B1WC gives Ga2Al4P5As (space group P3m1) a theoretical direct band gap of 2.547 eV.

GW (G0W0 from PBEsol) gives ordered In0.625Ga0.375Se (space group Pm) a theoretical Eg of 0.96 eV.

hybrid DFT (HSE06) predicts that SrCaB4C4 (space group I422) has a theoretical Eg of 0.95 eV.

r2SCAN+D3(BJ) gives 1T-palladium diselenide a cell length a of 3.748 Å, a length of lattice vector c of 4.864 Å, a ρ of 7.420 g/cm^3, a mean NN distance of 2.521 Å and a minimum pair distance r_min around Pd sites of 2.521 Å. When PdSe2 (distorted pyrite-type orthorhombic, Pbca) is measured, the density is 6.77 g/cm³.